DFT results

Compound & Symmetry & Case & measured & Theory & Remark & Result \\
\hline
MgS & #59 & - & MgS (B1, Fm-3m): refractive index 2.271 (at 589 nm) & HSE06+BSE & - & refractive index at 589 nm with excitons 2.134 \\
Ag2BaBr8 & #97 & - & - & r2SCAN & doubtful: it relaxed to a cell whose proportions differ from the given one's by over 8% & bulk modulus 16 GPa \\
TaAlPb2O6 & #225 & under 4.5 GPa pressure & - & HSE06 & - & lowest optical phonon at the zone centre (negative if imaginary) 40.49 cm⁻¹ \\
MgSrSe2 & #166 & - & - & PBEsol on HSE06 bands+SOC & - & electron mobility at 300 K (mean over directions) 76.14 cm²/(V s); electron mobility at 300 K (in the basal plane) 75.48 cm²/(V s); electron mobility at 300 K (along c) 77.44 cm²/(V s); electron mobility at 300 K (in the strained plane, on average) 75.48 cm²/(V s); electron mobility at 300 K (normal to the strained plane) 77.45 cm²/(V s); hole mobility at 300 K (mean over directions) 39.65 cm²/(V s) \\
BeCaSrP2 & #36 & - & - & r2SCAN & - & volume 22 Å³/atom \\
Pd3ZnY2 & #166 & - & - & MS1 & - & density of states within about 0.2 eV of the Fermi level 0.492 states/eV per atom \\
ZnRb2GeS4 & #121 & - & - & r2SCAN & without LO-TO splitting & highest zone-center phonon frequency 392 cm-1 \\
SnNiAuIn & #156 & - & - & r2SCAN & - & resistivity times mean free path, ρλ (in the basal plane) 7.761 10⁻¹⁶ Ω m²; resistivity times mean free path, ρλ (along c) 15.80 10⁻¹⁶ Ω m² \\
NiCoP & #129 & - & - & r2SCAN & without LO-TO splitting & highest zone-center phonon frequency 493 cm-1 \\
CoLaBaO4 & #107 & - & - & HSE06 & doubtful: it relaxed to a cell whose proportions differ from the given one's by over 8% & calculated band gap 0.0 eV \\
Ag3Mg & #139 & - & - & SG4 & - & resistivity times mean free path, ρλ (in the basal plane) 9.033 10⁻¹⁶ Ω m²; resistivity times mean free path, ρλ (along c) 8.390 10⁻¹⁶ Ω m² \\
YO & #194 & - & - & MS-B86bl & doubtful & mean Fermi velocity 3.725 10⁵ m/s \\